Simulation summary

Within HSE06, stannite Cu2HgSnTe4 (+0.75% biaxial strain in the (001) plane) is found to have a theoretical minimum direct band gap of 0.422 eV, an E_strained − E_unstrained of 0.599 meV/atom and an average in-plane normal stress (+ tensile, − compressive) of 0.454 GPa.
Within HSE06, Rb2RuO2Cl4 [I4/mmm] is found to have a theoretical minimum direct band gap of 3.122 eV.
Within DD-r2SCANH+SOC, Ga2Te2S [Cc] is found to have a theoretical band gap Eg of 2.3 eV.
Within PBEsol, SrAl4O7 (strontium dialuminate) [C2/c] (+2% biaxial strain in the (001) plane, other dimensions held) is found to have a lowest zone-center optical phonon frequency (negative if imaginary) of 97.97 1/cm, an average electronic part of the relative permittivity of 2.827 and an isotropically averaged refractive index n(λ → ∞) of 1.681. Experimentally, unstrained SrAl4O7 (C2/c) has a refractive index of 1.623 (at 589 nm, middle principal value).
Within PBEsol, ZrTa5Al3C3 [Cm] is found to have a ΔHf of -0.6 eV/atom.
HfPd6Zn [P4/mmm] was studied in SevenNet-0 (machine-learned potential) (remark: without LO-TO splitting), where its ω_max(Γ) equals 172 1/cm.
NbAl7 [Fm-3m] was studied in PET-OMat-S (machine-learned potential), where its polycrystalline P-wave velocity equals 5.958 km s⁻¹, its transverse acoustic velocity vT in polycrystalline form equals 2.836 km s⁻¹ and its Debye temperature from elastic constants equals 374.0 K.
K2CdThS4 [P2/m] was studied in r2SCAN+D4, where its reciprocal of the direction-averaged inverse hole effective mass equals 0.839 mₑ.
Within LDA, half-Heusler TiIrAs [F-43m] (at 4 GPa) is found to have a volume per atom of 16 Å^3/atom.
Within vdW-DF3-opt1, SrAuZn2Sn [I4mm] is found to have a theoretical band gap Eg of 0.0 eV.
LaZn3Al [I4mm] was studied in r2SCAN+SOC, where its ΔHf equals -0.4 eV/atom.
Within r2SCAN, Cs2ScInBr6 [R-3] is found to have a volume per atom of 38 Å^3/atom.